First-principles data

RuO4 adsorbed on TiN(111), with a full layer of O in the places of the next N, and H on one O in three, coverage 1.08 per nm², intact by RPA@PBEsol//r2SCAN+rVV10 (remark: not checked against measurements; partly dissociated, with a bond stretched by over 18%; an idealized termination; a bond of the surface opens) → adsorption energy (negative if bound) -3.59 eV
BaZn2 in C2/c, r²SCAN geometry, cell setting with c < b < a by LAK + Boltzmann transport with a constant mean free path (remark: the same calculation in r2SCAN missed its lab check; in the main functional it relaxed into a higher symmetry; the mean Hall coefficient's sign depends on the scattering that is assumed) → ordinary weak-field Hall coefficient at 295 K (negative if electron-like) (averaged over directions) -4.62 ×10⁻¹⁰ m³/C
neutral Sb atom interacting with a neutral Cs atom in vacuum, lowest electronic state found, relative to the separated-atom limit by scalar-relativistic r2SCAN (remark: not checked against measurements) → interaction energy (2.4 Å apart) 1.559 eV, interaction energy (2.6 Å apart) 0.491 eV, interaction energy (2.8 Å apart) -0.436 eV, interaction energy (3 Å apart) -0.909 eV
amorphous InGaZnO4 of low density (4.75 g/cm³), Zn atom (bonded to 4 O at 1.91 to 2.06 Å), defect-free, quenched sample 5 by r²SCAN (remark: such values missed their lab check; a learned potential made the glass) → quadrupole coupling C_Q of ⁶⁷Zn -18.9 MHz, field-gradient asymmetry η 0.63
F⁻ production by DEA to gas-phase IrHF2 with IrHF as the neutral fragment by r2SCAN-D4//ωB97X-D3(BJ) (remark: not checked against measurements; a ground state's spin is unsure) → thermochemical threshold energy at 0 K 1.77 eV
tetragonal (P42/nmc) HfO2 with Sc on 18.8% of the cation sites and compensating vacancies on 4.69% of the O sites, stress-free, one quasi-random Hf26Sc6O61 cell by r²SCAN (remark: not checked against measurements; the tetragonal cell is distorted, and is tetragonal only on average; nearer to cubic than to tetragonal) → shortest edge of the pseudocubic cell 5.074 Å, middle edge of the pseudocubic cell 5.080 Å, longest edge of the pseudocubic cell 5.095 Å
gaseous Sc, name: scandium atom by ωB97M-V//ωB97X-D3(BJ) (remark: not checked against measurements) → adiabatic ionization energy 6.47 eV
amorphous phase of In-Ga-Zn-O with 2:3:1 cation stoichiometry, In atom (bonded to 6 O at 2.08 to 2.28 Å), defect-free, melt-quenched sample 2 by r2SCAN with semicore states (remark: such values missed their lab check, which had only other elements; a learned potential made the glass) → quadrupole coupling C_Q of ¹¹⁵In 208 MHz
wurtzite GaN with Zn on 16.7% of the cation sites and Si on 16.7% of the cation sites, (0001) film at 0% biaxial strain, one quasi-random Ga32Zn8Si8N48 cell by GGA-PBEsol (remark: not checked against measurements) → longitudinal sound speed along c at open circuit 8.15 km/s
InAs(110) surface without adsorbates, reaction Hf(NMe2)4 → Hf(NMe2)3* + NMe2* (dissociative adsorption), 1.57 nm² slab cell by rev-vdW-DF2//r2SCAN+rVV10 (remark: not checked against measurements) → adsorption energy before reaction (negative if bound) -1.39 eV, reaction energy (from the separated reactants to the product, at the best site found) -0.65 eV
Cr atom at an interstitial site inside a suspended 2H-MoS2 monolayer by r2SCAN+rVV10 (remark: the same atoms are lower as another defect; not checked against measurements) → formation energy when neutral (from bcc Cr) 3.96 eV
O-site N dopant in amorphous InGaZnO (In/Ga/Zn = 10/1/1), mean value over the sites by HSE06 (remark: a learned potential made the glass; not checked against measurements, and a related check on crystals missed) → transition level above valence band (+1/-1) 1.66 eV